Calculated properties

Q: What does optB88-vdW give for Y4SiSeS2 (No. 10)?
A: The average DOS within approximately ±0.4 eV of the Fermi level is 0.339 states/eV per atom.

Q: What does r²SCAN+SOC give for P replacing C (PC) in hafnium lead carbide MAX phase (1 out of 8)?
A: The average DOS within approximately ±0.4 eV of the Fermi level is 0.381 states/eV per atom.

Q: What does HISS give for Ru2RhCo3Al6 (No. 6)?
A: The average DOS within approximately ±0.4 eV of the Fermi level is 0.162 states/eV per atom.

Q: What does r²SCAN+SOC give for a neutral Zn vacancy (site 3 of 4) in HfZr2NbZn8 (Cm) (36-atom cell)?
A: The average DOS within approximately ±0.4 eV of the Fermi level is 0.892 states/eV per atom.